First-principles data

* Sr5CaGa4As8 (C2): GGA-PBEsol enthalpy of formation -0.88 eV atom⁻¹
* SiTe (Cmc21): rev-vdW-DF2 enthalpy of formation 0.03 eV atom⁻¹
* NbZr2CN2 (Imm2): r2SCAN+rVV10 enthalpy of formation -1.53 eV atom⁻¹
* HfMnIrRh (F-43m): PET-OMat-S (machine-learned potential) enthalpy of formation -0.64 eV atom⁻¹
* MgCd2BiClI2 (Pm): HSE enthalpy of formation -0.73 eV atom⁻¹
* ScNb3Zr2 (P-62m): r2SCAN+SOC enthalpy of formation 0.23 eV atom⁻¹
* LaScO3 (P-6m2): GGA-PBEsol enthalpy of formation -3.25 eV atom⁻¹
* Sc2CaSnO6 (R3): LDA (remark: doubtful: it includes the strain energy of another functional's geometry) enthalpy of formation -3.26 eV atom⁻¹
* Nb6MoPt (Pm-3): GGA-PBEsol enthalpy of formation -0.22 eV atom⁻¹
* CoSnCl5F (P1): r²SCAN enthalpy of formation -1.25 eV atom⁻¹
* BaAg3Si (I4mm): HSE enthalpy of formation -0.20 eV atom⁻¹
* RbCu2VS4 (Ama2): LDA (remark: doubtful: it includes the strain energy of another functional's geometry) enthalpy of formation -0.90 eV atom⁻¹
* LiCa2AsO (P4/mmm): MACE-MPA-0 (machine-learned potential) enthalpy of formation -1.83 eV atom⁻¹
* MgBeZnTe3 (P3m1): r²SCAN enthalpy of formation -0.64 eV atom⁻¹
* Ag2ZnSiS2Te2 (Fmm2): PET-OMAD-S (machine-learned potential) enthalpy of formation -0.25 eV atom⁻¹
* Pd3Si (Pm-3m): LDA enthalpy of formation -0.48 eV atom⁻¹; vs experiment: Pd3Si (Pnma): formation enthalpy -252.3 kJ/mol
* In3Al2P4Sb (Imm2): MS0 (remark: doubtful: it includes the strain energy of another functional's geometry) enthalpy of formation -0.36 eV atom⁻¹
* Cd2HgS2Te (Imm2): PET-OMat-S+D3(BJ) (machine-learned potential) enthalpy of formation -0.43 eV atom⁻¹
* Sc6CuAuIn4 (I4/mmm): LDA (remark: doubtful: it includes the strain energy of another functional's geometry) enthalpy of formation -0.52 eV atom⁻¹
* TaWSSe3 (P3m1): r2SCAN+D3(BJ) enthalpy of formation -0.86 eV atom⁻¹
* Y2ZnAlC (P4/mmm): r²SCAN enthalpy of formation -0.43 eV atom⁻¹
* V6CuNi (Pm-3): HSE enthalpy of formation -0.01 eV atom⁻¹
* SrIn2SnO6 (R3): GGA-PBEsol enthalpy of formation -1.92 eV atom⁻¹
* vacancy-ordered double perovskite Cs2TeCl6: WC enthalpy of formation -1.39 eV atom⁻¹
* SrMgZn (P4/nmm): PET-OMAD-S (machine-learned potential) enthalpy of formation -0.15 eV atom⁻¹
* Pt2Ge (I4/mmm): RPA@r2SCAN enthalpy of formation -0.38 eV atom⁻¹
* LaScCuSi2 (I-4m2): GGA-PBEsol enthalpy of formation -0.64 eV atom⁻¹
* Pb5Si2C (Cmm2): r²SCAN enthalpy of formation 0.48 eV atom⁻¹
* Ti2RuRh (Fm-3m): PET-OMAD-S (machine-learned potential) enthalpy of formation -0.73 eV atom⁻¹
* Ta2GaC (R-3m): TM enthalpy of formation -0.52 eV atom⁻¹
* ZrNi4Cu (F-43m): MACE-MPA-0 (machine-learned potential) enthalpy of formation -0.34 eV atom⁻¹
* YNbP2 (R-3m): r2SCAN+SOC enthalpy of formation -1.29 eV atom⁻¹